Calculated properties

Task: estimate the DFT-PBEsol result for the neutral Se vacancy (site 1 of 3) in a sheet of Hf<sub>2</sub>Pt<sub>3</sub>S<sub>7</sub>Se<sub>3</sub> (relative to the pure elements, supercell of 30 atoms).
Answer: E<sub>f</sub> 2.6 eV

Q: What does DFT-PBEsol give for a (110)-oriented PaCl<sub>4</sub> surface (I4<sub>1</sub>/amd) (d<sub>slab</sub> = 11.7 Å) (remark: doubtful)?
A: The vacuum work function is 5.0 eV.

Task: estimate the MACE-MPA-0 (machine-learned potential) result for Zr2Ta3Ir (P63/mmc).
Answer: atomic volume 19 Å^3/atom

Q: What does DFT-PBEsol give for ZnGa<sub>2</sub>SiAs<sub>4</sub> (I-42m)?
A: The harmonic mean of the directional hole effective masses is 0.129 m_0, the Hill-averaged shear modulus G<sub>H</sub> is 43.61 GPa, the VRH Young's modulus is 108.9 GPa, the second-order elastic constant C<sub>11</sub> is 112.8 GPa, the second-order elastic constant C<sub>12</sub> is 51.05 GPa and the second-order elastic constant C<sub>13</sub> is 52.60 GPa.

Q: What does r2SCAN+rVV10 give for a 2D sheet of HfMoSn<sub>3</sub>Se<sub>10</sub> (Cm) (2L)?
A: The energy of cleavage is 0.3 J m⁻².

Q: What does vdW-DF2 give for a (100)-oriented Sc<sub>4</sub>TiSb<sub>5</sub> surface (I4/mmm) (d<sub>slab</sub> = 8.1 Å) (remark: doubtful: it includes the strain energy of another functional's geometry)?
A: The surface formation energy is 0.8 J m⁻².

Q: What does DFT-PBEsol give for Nb-site Mg in C15 NbCr<sub>2</sub> (Fd-3m) (1-in-8 replacement)?
A: The energy of substitution is 0.9 eV.

Task: estimate the AM05 result for Au substituting for Ag in Ti4AgC3 (P63/mmc) (25% Au).
Answer: average DOS within approximately ±0.4 eV of the Fermi level 0.461 states/eV per atom

Q: What does DFT (r2SCAN) give for Ag<sub>5</sub>Se<sub>4</sub> (I4/m) (remark: doubtful: it includes the strain energy of another functional's geometry)?
A: The formation energy from the elements is 0.0 eV/atom.

Task: estimate the DFT-PBEsol result for a (010)-oriented Ca<sub>2</sub>CdAsBi surface (Cmc2<sub>1</sub>) (d<sub>slab</sub> = 8.1 Å).
Answer: electron affinity χ 2.4 eV

Task: estimate the hybrid DFT (HSE06) result for O-site Se (next to 5 Li and 1 U) in Li<sub>4</sub>UO<sub>5</sub> (I4/m) (1-in-20 replacement).
Answer: calculated maximum bandgap in the neighbourhood of the Fermi energy 3.029 eV and calculated energy gap between occupied and unoccupied states 3.029 eV

Task: estimate the DFT-PBEsol result for a (010)-oriented AuGaS<sub>2</sub> surface (Cc) (d<sub>slab</sub> = 12.6 Å).
Answer: electron affinity χ 4.3 eV

Task: estimate the r2SCAN+SOC result for Mg<sub>3</sub>RhPt<sub>2</sub> (P-3m1).
Answer: average DOS within approximately ±0.4 eV of the Fermi level 0.234 states/eV per atom

Q: What does HISS give for a (110)-oriented RbLiZnO<sub>2</sub> surface (C2/m) (d<sub>slab</sub> = 12.7 Å) (remark: doubtful: it includes the strain energy of another functional's geometry)?
A: The surface formation energy is 0.9 J m⁻².

Task: estimate the PET-OMat-S (machine-learned potential) result for Ta-site Hf (site 1 of 3) in Ta<sub>6</sub>MoC<sub>7</sub> (C2/m) (1-in-18 replacement).
Answer: energy of substitution -1.0 eV

Q: What does hybrid DFT (HSE06) give for a neutral Sn antisite on the Se site (site 2 of 2) in a sheet of Sn<sub>3</sub>S<sub>2</sub>Se<sub>4</sub> (27 atoms per supercell) (remark: doubtful)?
A: The E<sub>vac</sub> − E<sub>VBM</sub> is 5.6 eV.

Q: What does DFT-PBEsol give for Ga-site Zn in Sr<sub>2</sub>Au<sub>3</sub>Ga (Pmm2) (1-in-4 replacement)?
A: The energy of substitution is 0.3 eV.

Q: What does vdW-DF-cx give for Ga-site Si (9-fold site) in Mg<sub>2</sub>Ga (P31c) (1-in-18 replacement) (remark: doubtful: the cells may differ in a second way, such as a distortion that only some of them made, so their differences needn't come from the stated change)?
A: The average DOS within approximately ±0.4 eV of the Fermi level is 0.318 states/eV per atom.

Task: estimate the DFT (r2SCAN) result for chalcopyrite AgAlS<sub>2</sub>.
Answer: unit-cell parameter a 5.730 angstrom and c 10.35 angstrom
Measurements on it find a = 5.7, c = 10.26 Å (chalcopyrite, 298 K).

Task: estimate the BEEF-vdW result for a neutral Ag vacancy (site 1 of 2) in Ag3BiSe4 (Pmn21) (32-atom cell, from the pure elements) (remark: doubtful: it includes the strain energy of another functional's geometry).
Answer: E<sub>f</sub> 0.1 eV

Task: estimate the DFT-PBEsol result for the neutral Zr vacancy in ZrTa<sub>2</sub>C<sub>3</sub> (Immm) (relative to the pure elements, supercell of 30 atoms).
Answer: E<sub>f</sub> 5.9 eV

Q: What does DFT-PBEsol give for a (001)-oriented FeNb<sub>2</sub>O<sub>6</sub> surface (C2/m) (d<sub>slab</sub> = 17.9 Å)?
A: The magnetic moment per atom is 0.4 Bohr magnetons per atom.

Q: What does BEEF-vdW give for a neutral Pd antisite on the Fe site in FePtPd<sub>2</sub> (P4/mmm) (relative to the pure elements, supercell of 32 atoms) (remark: doubtful: it includes the strain energy of another functional's geometry)?
A: The E<sub>f</sub> is 0.4 eV.

Q: What does DFT-PBEsol give for Ag<sub>3</sub>PtAu<sub>4</sub>Al<sub>8</sub> (P1)?
A: The formation energy from the elements is -0.4 eV/atom.

Q: What does DFT (r2SCAN) give for Ca-site Sc (12-fold site) in Ca<sub>2</sub>AsH (Cmcm) (1-in-16 replacement)?
A: The energy of substitution is 0.6 eV.

Q: What does MACE-MPA-0 (machine-learned potential) give for Si-site Ga (next to 1 C) in Si<sub>6</sub>CGe<sub>5</sub> (C222) (1-in-12 replacement)?
A: The energy of substitution is -0.1 eV.

Q: What does DFT (LDA) give for VGe2 (P6222)?
A: The average DOS within approximately ±0.4 eV of the Fermi level is 0.530 states/eV per atom.

Q: What does DFT (r2SCAN) give for the (100) surface of Ca2CdSbBi (Cmc21) (9.3 Å film)?
A: The E<sub>vac</sub> − E<sub>VBM</sub> is 4.1 eV.

Task: estimate the PET-OMAD-S (machine-learned potential) result for HfZrTi<sub>6</sub>Ge<sub>4</sub> (Amm2).
Answer: polycrystalline transverse sound velocity 2.841 km/s and Debye temperature derived from elastic moduli 370.0 K

Task: estimate the DFT-PBEsol result for Mo-site Sc in WC-type MoN (25% Sc-doped).
Answer: average DOS within approximately ±0.4 eV of the Fermi level 0.284 states/eV per atom

Q: What does optB88-vdW give for the neutral Al vacancy (site 2 of 3) in CaAl<sub>3</sub>Ge (P1) (relative to the pure elements, supercell of 25 atoms) (remark: doubtful: it includes the strain energy of another functional's geometry)?
A: The E<sub>f</sub> is 0.0 eV.

Q: What does DFT (r2SCAN) give for Ti-site Pd in ilmenite-type MgTiO<sub>3</sub> (1-in-8 replacement)?
A: The energy of substitution is 9.0 eV.